{"compound": "magnesium lanthanum germanide Mg3La4Ge", "space_group": "No. 123", "system": "(1 1 0) face, t_film = 8.3 Å", "method": "HSE12s", "electronic DOS in a window of about ±0.2 eV centered on the Fermi energy [states/eV per atom]": 0.830}
{"compound": "TaIrRh intermetallic", "space_group": "No. 194", "system": "(10-10) face, t_film = 3.8 Å", "method": "PBEsol", "electronic DOS in a window of about ±0.2 eV centered on the Fermi energy [states/eV per atom]": 0.794}